Computed values

Compound; Method; Remark; Segregation energy from the same defect in bulk NiSi (negative if bound) [eV]
diffusion of the pair of substitutional P and a vacancy on Ni sites along the (011) twin boundary in MnP-type NiSi; r²SCAN; "not checked against measurements; the defect's lowest form includes an antisite, and might come apart"; -0.61